Mo in Im-3m, ordered alloy with Cr on 1 of 16 Mo sites, neutral Mo15Cr cell of symmetry Pm-3m by DFT (PBEsol) => average cell edge a reduced to the host unit cell 3.115 angstrom
monoclinic HfO2 in P21/c, complex formed by Ca incorporated on the Hf sublattice and the O vacancy, charge +1, spin 1/2, on the O site with 3 Hf at a mean 2.08 Å, about C1 symmetry, nucleus: O with 3 Hf at 2.02 to 2.15 Å, 2.93 Å from the atom with the most spin by PBEsol on HSE06 geometries (remark: this charge is never the stable one) => ¹⁷O hyperfine coupling (Axx + Ayy + Azz)/3 -2.15 MHz, anisotropic ¹⁷O hyperfine coupling constant b (A∥ = a + 2b) -6.63 MHz, e²qQ/h for ¹⁷O -0.89 MHz, local spin population from Voronoi analysis 0.041 electrons
Ga1 P1, complex formed by O incorporated on the P sublattice and H at an interstitial site, charge +1, spin 1/2, about Cs symmetry, nucleus: H with 1 O at 0.99 Å, part of the defect, 2.19 Å from the atom with the most spin by DD-PBE0 on HSE06 geometries (remark: this charge is never the stable one) => isotropic ¹H HFCC a_iso -7.35 MHz, ¹H dipolar hyperfine coupling T (A∥ = a_iso + 2T) 20.9 MHz, local spin population from Voronoi analysis 0.235 electrons
C_O-F complex near the a-SiO2/a-InGaZnO4 interface, 4.0 Å into the amorphous InGaZnO4 from interface 1 by DFT (r2SCAN) (remark: one site in one model; includes a wider rearrangement of the stack; an unsure charge correction; not checked against measurements) => binding energy of F relative to interstitial F at 5.1 Å into the amorphous InGaZnO4, positive for bound, EF at the a-InGaZnO4 VBM 1.48 eV, Eb(F) referenced to F interstitial 5.1 Å inside a-InGaZnO4, bound > 0, EF = midgap of a-InGaZnO4 1.48 eV, binding energy (positive if bound) relative to interstitial F 5.1 Å into the amorphous InGaZnO4, Fermi level at the CBM of amorphous InGaZnO4 1.29 eV
diffusive transport of boron along the Σ3[1-10](111) symmetric tilt GB in iridium (fcc) by DFT (PBEsol) (remark: the same calculation in r2SCAN missed its lab check) => ΔE_seg (reference: most stable solute site in bulk Ir, negative = segregation favored) 0.01 eV
a free-standing (100) film of 6 cation layers cut from β (C2/m) Ga2O3, indexed on a 12.2 × 3.0 × 5.8 Å cell, 2×1 cell, bare, doped with 1 Sc for Ga per 35 Å² cell, dopants in the outermost cation layer by one-shot HSE06 on r2SCAN+rVV10 orbitals and geometries (remark: the same calculation in r2SCAN+rVV10 missed its lab check) => dopant segregation energy referenced to the mid-film site, negative when segregation is favored -0.158 eV per Sc
otherwise H-terminated Si(110), reaction C2H4(g) → C2H4* (addition to dangling bonds; one C atom bonds to each site) at two top atoms that face each other across a trough (bare Si and bare Si), 1.25 nm² cell by r2SCAN+rVV10 (remark: this method missed its lab check on barriers; the saddle may be that of another motion) => transition-state energy relative to the adsorbed state 0.37 eV, saddle-point energy relative to the separated reactants -0.37 eV, activation energy of the reverse reaction 2.59 eV
tetragonal Al1 N2 Ti1 in I41/amd, Cl bound to the Ti vacancy by RPBE on rescaled r2SCAN geometries (remark: not checked against measurements; the small cell strains the interstitial, raising its energy; the lone vacancy reconstructs, with one Al atom moved from its own site to a site of Ti) => log₁₀(N_vac/N_host) for a trapped Cl fraction of 0.5 at T = 100 °C -18.8, log₁₀(N_vac/N_host) for a trapped Cl fraction of 0.5 at T = 400 °C -10.2, log₁₀(N_vac/N_host) for a trapped Cl fraction of 0.5 at T = 800 °C -6.2
the aqueous cleavage of the Ga-O bond of [Ga(OH)3-OSi(OH)3]⁻ (a cluster model of a silicate of Ga) by F⁻, 3 further explicit waters, etchant at 1 mol/L, a path on which the metal first binds the new group by ωB97M-V/SMD//B3LYP-D4 (remark: this method missed its lab check; continuum solvation is poor at so high a charge; includes the metal's uptake of water; the metal may hold too few waters; forms with a further bridge, which can be much lower, were left out) => relative Gibbs energy of the post-reaction complex (25 °C, separated reactants as zero) 40.0 kJ mol⁻¹
amorphous In-Ga-Zn oxide (In:Ga:Zn = 5:1:3), O atom (bonded to 4 In; to 3 In without the defect; 2.93 Å from the defect) at an O vacancy holding one H (charge -1; as H on metal; the missing O was bonded to 2 In and 2 Zn; nearest metals In at 1.6 Å, In at 2.0 Å, Zn at 2.1 Å, Zn at 3.2 Å and Zn at 3.5 Å) by HSE06 on r2SCAN geometries (remark: such values missed their lab check; a learned potential made the glass; metals trap two of the electrons, and in HSE06 such forms are almost never as stable as charge +1) => ¹⁷O quadrupolar coupling constant C_Q 1.68 MHz
gas-phase ion-pair formation e⁻ + ZrCl3(NMe2) → ZrCl3⁻ + NMe2⁺ (rearranged) + e⁻ by PBE0-D3(BJ)//ωB97X-D3(BJ) (remark: not checked against measurements; a ground state's spin is unsure) => thermodynamic threshold energy at 0 K 8.36 eV
bare (110) facet of GaAs, band of the torsion of CH3 bonded to N (one mode per cell) at the reacting site after the step SiMe3(NMe2) → SiMe3* + NMe2*, 1.4 nm² cell by DFT (PBEsol) (remark: not checked against measurements; the product may have lower forms; rough, from few k-points) => integrated IR absorption intensity per cell, summed over both in-plane polarisations 12 km/mol
hexagonal La2O3, complex formed by Al incorporated on the La sublattice and Y incorporated on the La sublattice, charge +1, spin 1/2, about C1 symmetry, nucleus: Al with 4 O at 1.80 to 1.81 Å, part of the defect, 3.58 Å from the atom with the most spin by r2SCAN on HSE06 geometries (remark: a lower, rearranged state exists; the isotropic part lacks core polarization) => isotropic component of the aluminum-27 hyperfine interaction -0.51 MHz, ²⁷Al anisotropic hyperfine constant b (A∥ = a + 2b) 0.37 MHz
h-BN in P63/mmc, Al on B's site next to Be on B's site, at the measured lattice, charge 0, spin 1/2, about C1 symmetry, nucleus: Al with 4 N at 1.75 to 2.03 Å, part of the defect, 1.79 Å from the atom with the most spin by DD-PBE0 on HSE06 geometries => local spin population from Voronoi analysis 0.008 electrons
palladium at the coincidence-lattice interface of iridium (111) with the titanium-terminated (111) face of TiN, one solute atom per 1.02 nm², matched at 16:13 surface cells, rotated by 13.9°, TiN strained by 0.8% and 0.8% by DFT (r2SCAN) (remark: this method missed its lab check; an idealized interface, with no sites tried inside the TiN; the conductor would break within itself first) => change in ideal work of separation per segregant atom, Rice-Wang thermodynamic model, segregant on the TiN fracture surface (negative if embrittling) -0.88 eV, solute effect on work of separation, ΔW_sep per unit area, solute on the TiN cleavage surface -0.14 J m⁻²
cubic Ni1 Si2 in Fm-3m, C bound to the Ni vacancy, C next to 4 Si, including the vacancy's formation, C taken from CH4 with release of H2, removed Ni referred to the pure element by PBEsol on rescaled r2SCAN geometries (remark: not checked against measurements) => solution energy E_sol excluding zero-point energy 5.59 eV, E_sol incl. r2SCAN ZPE 5.05 eV
gaseous Ti(vinyl)(OMe)3, name: trimethoxo(vinyl)titanium by binary-encounter-Bethe (BEB) theory on G0W0 levels//ωB97X-D3(BJ) (remark: not checked against measurements) => ionization rate constant Kiz for Maxwellian electrons at Te = 2 eV 6.2e-16 m³/s, ionization rate constant Kiz for Maxwellian electrons at Te = 3 eV 4.9e-15 m³/s, ionization rate constant Kiz for Maxwellian electrons at Te = 5 eV 3.1e-14 m³/s, ionization rate constant Kiz for Maxwellian electrons at Te = 10 eV 1.6e-13 m³/s
Ia-3 In2O3 with 9.5×10²⁰ Br atoms/cm³ occupying 2.08% of the O positions, periodic array of neutral dopants, at the undoped r2SCAN lattice, no spin-orbit coupling by DFT (r2SCAN) (remark: not checked against measurements) => Fermi energy EF above the conduction-band minimum (CBM) 1.200 eV
one C guest atom on free-standing monolayer 1H-MoS2 with a top-and-bottom pair of V_S (closest possible) by rev-vdW-DF2 on r2SCAN+rVV10 geometries (remark: r2SCAN+rVV10 missed the one such barrier measured; partly strain, at r2SCAN+rVV10's lattice constant) => ETS for permeation (relative to the free atom) -7.52 eV
gas-phase reaction SiHI2OH + H2O → SiI2(OH)2 + H2 by PW6B95-D3(BJ)//ωB97X-D3(BJ) (remark: the same calculation in ωB97M-V missed its lab check on activation energies) => enthalpic barrier at 298 K from infinitely separated reactants along the singlet reaction path 126.7 kJ mol⁻¹
SiO2/Si0.75Ge0.25(110) strained to Si, Si dangling bond (backed by three Si, a centre of the Pb family) with added F (charge 0; 0.1 Å into the Si0.75Ge0.25 from the interface; nearest its centre are F at 0.8 Å, Si at 0.8 Å and Si at 2.6 Å) in a stack by PBEsol on HSE06 geometries (remark: atoms' shifts narrowly missed their lab check; one small model of the interface) => defect-induced initial-state Si 2p CLS of a single atom at 0.8 Å from the centre of the defect 0.82 eV, defect-induced initial-state Si 2p CLS of a single atom at 2.6 Å from the centre of the defect -0.05 eV, mean initial-state Si 2p core-electron binding energy shift (ΔCEBE) induced by the defect on 2 atoms lying 2.7 Å from its centre -0.01 eV, defect-induced initial-state O 1s CLS of a single atom at 3.0 Å from the centre of the defect -0.04 eV, defect-induced initial-state O 1s CLS of a single atom at 3.1 Å from the centre of the defect -0.07 eV, defect-induced initial-state O 1s CLS of a single atom at 3.2 Å from the centre of the defect -0.11 eV
HfO2 in the orthorhombic Pbcn structure with 3.12% Ba and 3.12% W substitution on the cation sublattice, stress-free, one quasi-random Hf30BaWO64 cell by HSE06 on r2SCAN+rVV10 geometries (remark: not checked against measurements) => calculated bandgap energy (counting any defect levels) 4.3 eV
hydroxylated α-cristobalite SiO2(101) (single silanols, 4.9 OH/nm²), surface O atom (bonded to H and Si, and to Ga of the adsorbate; donating an H bond to O; level with the adsorbate-free surface's top heavy atom) beside intact adsorbed Ga2Cl6, coverage 0.61 per nm² by HSE06 ΔSCF on r2SCAN+rVV10 geometries (remark: its lab check passed, but had no case like this; partly dissociated, with a bond stretched by over 18%) => EB(O 1s) (adsorbate-free surface E_vac = 0, calibrated to one experimental line) 540.02 eV, O 1s CLS relative to the substrate component 2.07 eV
cubic Y2O3 in Ia-3, complex formed by Ge incorporated on the Y sublattice and Hf incorporated on the Y sublattice, charge -1, spin 1/2, on the Y site with 6 O at a mean 2.28 Å and the Y site with 6 O at a mean 2.28 Å, about C1 symmetry, nucleus: O with 1 Hf at 2.05 Å and 2 Y at 2.26 to 2.27 Å, 3.18 Å from the atom with the most spin by r2SCAN on HSE06 geometries => local spin population from Voronoi analysis 0.025 electrons
saddle point for the gas-phase BCl2CH2CH3 + Zn(C2H5)2 → BCl(CH2CH3)2 + Zn(C2H5)Cl ligand-exchange reaction, singlet path by ωB97X-D3(BJ) => distance between the B and Cl atoms of the bond being broken 1.81 angstrom, Mayer bond order for the B-Cl bond being cleaved 1.14, distance between the Zn and C atoms of the bond being broken 2.01 angstrom, Mayer bond order for the Zn-C bond being cleaved 0.80, forming B–C bond length 2.44 angstrom, Mayer bond order between the bond-forming B and C atoms 0.20
ZrO2 in Pca21, K on Zr's site by r2SCAN with HSE06 band edges => highest stable charge q 3 e, lowest stable charge state -3 e
anatase TiO2 in I41/amd, Mn on Ti's site, charge 0, spin 3/2, about D2d symmetry, nucleus: Mn with 6 O at 1.89 to 1.90 Å, part of the defect and with the most spin by hybrid DFT (HSE06) (remark: not checked against measurements) => ⁵⁵Mn NQCC (eQV_zz/h) -17.1 MHz, EFG asymmetry parameter η 0.00
3C-SiC in F-43m, V on C's site, charge +1, 2 unpaired electrons, V relaxed off the site, like an interstitial beside a vacancy, no free-carrier scattering by HSE06 (partly with r2SCAN force constants) + T-matrix and Boltzmann transport (remark: the same calculation in r2SCAN missed its lab check on dopants that give free carriers; the defect's scattering is probably a little low; leaves out scattering by the defect's spin or reorientation; may not be converged in the phonon mesh) => defect concentration for a 10% reduction in lattice thermal conductivity at room temperature 1.6e+18 cm^-3, defect concentration for a 50% reduction in lattice thermal conductivity at room temperature 2.6e+19 cm^-3
Ta(NtBu)(NEt2)3 adsorbed on hydroxylated rutile SnO2(110), with 4.7 terminal OH and 4.7 bridging OH per nm², coverage 0.58 per nm², intact by rev-vdW-DF2//r2SCAN+rVV10 (remark: not checked against measurements; the gap nearly closes, so it's sensitive to the cell and method; depends on the slab's thickness; at best metastable, as a reacted form is lower in r2SCAN+rVV10) => adsorption energy (negative if bound) -0.98 eV
the reactant complex of the gas-phase protolysis Al(CH3CH(CH3)O)(CH3)2 + CH3C(O)OH → Al(CH3C(O)O)(CH3)2 + CH3CH(CH3)OH, singlet by ωB97X-D3(BJ) => Al–O distance (bond broken in the reaction) 1.73 angstrom, Mayer bond order (MBO) of the Al–O bond cleaved during the reaction 1.05, H–O distance (bond broken in the reaction) 0.97 angstrom, Mayer bond order (MBO) of the H–O bond cleaved during the reaction 0.90, d(Al–O) for the bond formed by the reaction 2.07 angstrom, bond order (Mayer) of the Al–O bond formed on going from reactants to products 0.34
dissociation of adsorbed H2 into 2 adsorbed H on Al/Ir-terminated IrAl(110) precovered with I at 4.9 atoms/nm², 1.02 nm² cell by r2SCAN+rVV10//rev-vdW-DF2 (remark: the same calculation in rev-vdW-DF2 missed its lab check on clean surfaces' barriers) => reverse Ea relative to isolated adsorbed products 1.66 eV, saddle-point energy with respect to the gaseous reactant 0.96 eV
wurtzite GaN in P63mc, Be on Ga's site next to a vacancy of Ga, net spin 2 μB at charge +2 and 1 μB at charge +1 by DD-r2SCAN (remark: the same atoms are lower as another defect; such values missed their lab check) => vertical PL energy, conduction band electron captured by the defect at q = +2 2.09 eV, vertical photoionization energy for electron emission from charge state +1 3.52 eV, Eem for hole capture at q = +1 (vertical, if radiative) 0.17 eV, vertical optical transition energy for hole ionization at q = +2 1.60 eV